First-principles data

Compound & Symmetry & Functional & Remark & Formation energy from the elements [eV atom⁻¹] \\
\hline
Br4Cs2Pd & #123 & PET-OMat-S (machine-learned potential) & - & -1.36 \\
GeN4Si2 & #11 & DFT-PBEsol & doubtful: it includes the strain energy of another functional's geometry & -0.82 \\
S2Se4Ti3 & #164 & r2SCAN+D3(BJ)+SOC & doubtful: it includes the strain energy of another functional's geometry & -1.39 \\
O9Pb3Ti2Zr & #164 & DFT-PBE & - & -2.36 \\